Within DFT-PBEsol, PtZr4Ge [I422] is found to have a ρ(300 K) of 86.4 μΩ-cm.